Calculations on an N atom (bonded to 3 Si at 1.75 to 1.79 Å; 1.8 Å from the defect's centre; 1.3 Å into the amorphous Si3N4 from the interface) at a Si dangling bond (backed by three N) (charge 0; spin moment 1 μB; 2.4 Å into the amorphous Si3N4 from the interface) in a stack of SiO2 over Si3N4 (model #2) with PBEsol ΔSCF on HSE06 geometries (remark: atoms' shifts narrowly missed their lab check; one small model of the interface) yield an initial-state contribution to the N 1s core-level shift relative to the mean line position inside defect-free amorphous Si3N4 of 0.44 eV and a N 1s final-state shift, referenced to the mean peak position in the interior of the pristine amorphous Si3N4 of -0.14 eV.
Calculations on dicarbonyl(methylcyclopentadienyl)(nitrosyl)molybdenum adsorbed on OH-terminated amorphous SiO2 (4.1 OH nm⁻²) (A = 1.45 nm² per cell) with r2SCAN+rVV10 (remark: one patch of a glass that a learned potential made; the slab has a lower form) yield a closest O···H contact, O of the molecule to H of the surface of 1.76 angstrom, a percentage elongation of the most stretched N-O bond of the adsorbate of 3 % and a Bader net charge of the adsorbate of 0.03 e.
Calculations on the reaction Al* + pyridine(g) → Al(py)* (py = pyridine) at a top Al atom (originally bonded to 2 O and 2 F) on non-crystalline Al2O3 with 7.2 F atoms per square nanometre (surface area of 1.11 nm² per cell) with ωB97M-V//r2SCAN+rVV10 (remark: not checked against measurements; one patch of a glass that a learned potential made; the surface is metastable, as it has a lower form) yield a ligand-uptake reaction energy of -1.95 eV.
With PBEsol (partly with r2SCAN force constants) + T-matrix and Boltzmann transport, we obtain for the Ge_{P} defect in indium phosphide (InP) (q = -1, without phonon-carrier scattering) (remark: the same calculation in r2SCAN missed its lab check on dopants that give free carriers; the defect's scattering is probably a little low) a critical defect concentration for a 10% drop in κL at 300 K of 7.4e+18 cm^-3 and a critical defect concentration for a 50% drop in κL at 300 K of 1.6e+20 cm^-3.
With DD-PBE0, we obtain for interstitial O2 in amorphous In-Ga-O (In:Ga = 1:2) (in the configuration beside a void that for defect charge 0 is triplet-state O2, one oxygen atom having a 2.48 Å bond to indium and the other no bond to a metal) (remark: a learned potential made the glass; not checked against measurements, and a related check on crystals missed; one site in one model) a transition level (−2/0) below Ec of 1.22 eV, an acceptor level (−1/0) below Ec of 1.26 eV and a double acceptor level (−2/−1) below Ec of 1.17 eV.
With DFT (LDA), we obtain for o-ZrO2 (Pca2₁, polar) ((111) film, ε_biax = 0%, homogeneous ferroelectric switching, layer-swapping path (polar to spacer, spacer to polar)) (remark: not checked against measurements) a switching barrier Eb of 39.8 meV per formula unit and a half of the polarisation reversal 2P_s along the c-axis of 56.4 μC/cm2.
With DFT-r2SCAN, we obtain for an extra F atom in amorphous Ta2N (in one cell, at the most stable site, with nearby atoms Ta 2.21, Ta 2.32, Ta 2.71, Ta 2.78 Å away) (remark: a most stable site has a host atom moved to another place, and a lower one may have been missed; a learned potential made the glass) a fluorine vibrational wavenumber in the fixed host (lowest of three modes) of 173 1/cm, a second-highest of the three vibrational frequencies of F in the frozen host of 270 1/cm and a vibration frequency of the stiffest of the three fluorine modes in a static host of 273 1/cm.
Calculations on the aqueous equilibrium [Cu(SO4)(H2O)5] + SO4²⁻ ⇌ [Cu(SO4)2(H2O)4]²⁻ + H2O (ligand, in any protonation state: sulfate) with r2SCAN-D4/SMD//B3LYP-D4 with no outer waters (remark: the same calculation in ωB97M-V/SMD missed its lab check; the method's mean absolute error on like measurements is 8.8 log units) yield a log10 of the stability constant at 25 °C of 9.9.
With ωB97M-V without VV10//ωB97X-D3(BJ), we obtain for gaseous SiOF2 (name: difluorooxosilicon) a magnitude of the dipole moment of 2.43 D.
Calculations on Al(CH3)2Cl* dissociation into Al(CH3)Cl* and CH3* on the Al/Ni-terminated NiAl(110) surface with r2SCAN+rVV10//rev-vdW-DF2 (remark: the same calculation in rev-vdW-DF2 missed its lab check) yield an ETS − EIS, with the adsorbed reactant as initial state of 0.26 eV and an apparent activation barrier, referenced to the gas-phase reactant of -1.02 eV.
With rev-vdW-DF2, we obtain for adsorbed CHOH on Mo(110) with preadsorbed Cl at 5.3 atoms/nm² (in-plane cell area 1.12 nm²) a smallest bond length between C of the adsorbate and Mo of the surface of 2.18 angstrom, a smallest bond length between H of the adsorbate and Mo of the surface of 1.86 angstrom, a C–H bond length in the adsorbate of 1.20 angstrom, a C–O bond length in the adsorbate of 1.39 angstrom and an O–H bond length in the adsorbate of 0.98 angstrom.
Calculations on gaseous TiCp2(NMe2)2 with PBE0-D3(BJ) yield a shortest Ti-C distance, centre to ligand of 2.416 angstrom, a longest Ti-C bond length, centre to ligand of 2.487 angstrom, a Ti-N bond distance, center to ligand of 1.966 angstrom, an IAO net atomic charge on the central titanium atom of 1.27 e and a net atomic charge of the central titanium atom by Bader partitioning of 1.96 e.
Calculations on the reaction SiH2CH3* → SiH* + CH4(g) (elimination from an adsorbed fragment; the group's CH3 leaves with one of its own H atoms) at two bonded surface atoms (Ge-SiH2CH3 and Ge-H) on H-terminated Si(110) except at the reaction site (A = 1.25 nm² per surface cell) with ωB97M-V//r2SCAN+rVV10 with a CCSD(T) cluster correction (remark: not checked against measurements) yield an energy change of reaction, final state = separated products of 1.99 eV, an energy of reaction to the adsorbed products (desorption not included) of 1.82 eV and an energy cost of desorbing the gaseous product from the surface of 0.17 eV.
Calculations on C substituting for Se in free-standing monolayer 1T-ZrSe2 with rev-vdW-DF2 (remark: depends on the cell's size; a carrier spreads over the cell; not checked against measurements) yield a formation energy when neutral (from graphite and solid Se) of 3.74 eV.
Calculations on gaseous RhCp(CO) (name: carbonyl(cyclopentadienyl)rhodium) with PBE0-D3(BJ)//ωB97X-D3(BJ) (remark: a ground state's spin is unsure) yield an Eel(S = 1) − Eel(S = 0) of 0.02 eV.
Calculations on the reaction Hf(NMe2)4 → Hf(NMe2)3* + NMe2* (Hf(NMe2)4 = tetrakis(dimethylamido)hafnium) at a full inhibitor layer of 1-octanethiol (bound by OctSH → C8H17S* + ½ H2; 6.1 per nm²) on bare Cu(111) (1.48 nm² cell, gas at 10 Pa) with transition-state theory on r2SCAN+rVV10 (remark: not checked against measurements; a structure isn't fully relaxed; a surface atom is drawn up, over an unknown barrier; from a constrained structure, not a true saddle; its electronic state is in doubt; with estimated vibrations) yield an Arrhenius activation energy at 250 °C, relative to the adsorbed state of 4.21 eV, a log10 A (s⁻¹), reaction from the adsorbed state, 250 °C of 9.9, a decadic logarithm of the rate coefficient in s⁻¹ for reaction out of the adsorbed state at 250 °C of -30.6 and a log10 of the reactive sticking probability at 250 °C of -46.1.